Computed values

monoclinic Y8Zn2In (110) in C2/m, monoclinic, thickness t = 9.6 Å by PBEsol -> surface energy γ 1.14 J/m^2